crystal, space group, system, theory, remark, substitution energy [eV]
GaP, -, "Br-for-P substitution, 1 of 16 replaced", HSE06, doubtful: it includes the strain energy of another functional's geometry, 3.1
HfNbS8Sn2, "P3m1, No. 156", "vanadium-for-Sn substitution (site 2 of 2), 1 of 6 replaced", PET-OMat-S (machine-learned potential), doubtful: it includes the strain energy of another functional's geometry, -0.9
Ni, -, "substitutional Re atom, 1 of 27 replaced", r2SCAN+rVV10, -, 0.5
GePd2, "P31m, No. 157", "Sn-for-Pd substitution (11-fold site), 1 of 18 replaced", PBEsol, -, 1.3
TaIrGe, F-43m, "Pt substituting for Ir, 1 in 8", PBEsol, doubtful, 1.0
SeSr6Te5, "C2/m, No. 12", "Bi-for-Te substitution (site 1 of 3), 1 of 15 replaced", WC, doubtful: it includes the strain energy of another functional's geometry, 2.8
FePTa4, "P4/mcc, No. 124", "Ni-for-Fe substitution, 1 of 4 replaced", PBEsol, -, -0.4
6H-Ba4O9Ta2, "P63/m, No. 176", "Ir-for-Ta substitution, 1 of 4 replaced", PBEsol, -, 8.4
GeHfO4, "C2/c, No. 15", "Na-for-Hf substitution, 1 of 4 replaced", LDA, doubtful: it includes the strain energy of another functional's geometry, 12.6
Sn4SeTe3, P2/c, "Sb substituting for Se, 1 in 4", LAK, doubtful: it includes the strain energy of another functional's geometry, 0.0
GeIrMgRu, "F-43m, No. 216", "Sn-for-Mg substitution, 1 of 8 replaced", r2SCAN, doubtful, 0.7
Tl2Pt2O7, Fd-3m, "In substituting for Tl, 1 in 8", TM, doubtful: it includes the strain energy of another functional's geometry, -2.1
AlGa2In5N8, "P3m1, No. 156", "As-for-N substitution (site 2 of 8), 1 of 24 replaced", r2SCAN, -, 1.8
HfTe3, P21/m, "Ta substituting for Hf, 1 in 8", optB88-vdW, doubtful: it includes the strain energy of another functional's geometry, 1.6
beta-TaNO, P21/c, "As substituting for N, 1 in 16", PBEsol, doubtful: the cell isn't fully relaxed, 5.8
Sr3SbO6, R-3, "Ta substituting for Sr (site 1 of 2), 1 in 12", HSE06, -, -10.3
AlCuPdZn, "P4mm, No. 99", "In-for-Zn substitution, 1 of 8 replaced", HSE06, doubtful, 0.3
Hg2MgSTe2, "Cm, No. 8", "Se-for-Te substitution (next to 3 Hg and 1 Mg), 1 of 12 replaced", r2SCAN, -, -0.3
Co3Ga, "Fm-3m, No. 225", "Pd-for-Co substitution (next to 8 Co), 1 of 24 replaced", GAM, doubtful: it includes the strain energy of another functional's geometry, 0.4
enargite AsCu3S4, -, "Co-for-As substitution, 1 of 4 replaced", r2SCAN, -, -0.3
NaAg2AlF6, R-3, "Sr substituting for Na, 1 in 4", PBEsol, -, -1.9
LaZr4Se8, R-3m, "S substituting for Se (3-fold site), 1 in 16", BEEF-vdW, doubtful: it includes the strain energy of another functional's geometry, -0.4
AlInScY, "P4mm, No. 99", "Hg-for-In substitution, 1 of 8 replaced", r2SCAN, -, 0.0
TiZnIn2, P4/mmm, "Au substituting for Zn, 1 in 8", GAM, doubtful: it includes the strain energy of another functional's geometry, -0.4
AsC2SbTa4, "P-6m2, No. 187", "Al-for-As substitution, 1 of 4 replaced", rMS-RPBEl, doubtful: it includes the strain energy of another functional's geometry, 1.4
AgF6Rh, "R-3, No. 148", "Sb-for-Ag substitution, 1 of 4 replaced", PET-OMat-S (machine-learned potential), -, -4.1
TaMo3, P-1, "Nb substituting for Mo (site 3 of 4), 1 in 24", r2SCAN, -, 0.1
AgCu, P4mm, "Li substituting for Ag (site 2 of 5), 1 in 20", PET-OMat-S (machine-learned potential), -, -0.5
Ag2O3Se, "P21/c, No. 14", "Ga-for-Se substitution, 1 of 8 replaced", HSE06, -, 0.2
Ga4MgO8Zn, "C2/m, No. 12", "Si-for-Ga substitution (4-fold site), 1 of 8 replaced", BEEF-vdW, doubtful: it includes the strain energy of another functional's geometry, -0.5
AgCuNiSn, "Ama2, No. 40", "Pd-for-Cu substitution, 1 of 8 replaced", MACE-MPA-0 (machine-learned potential), -, -0.8
Sc2GeSe4, I41/amd, "Pb substituting for Ge, 1 in 4", PBEsol, -, -0.4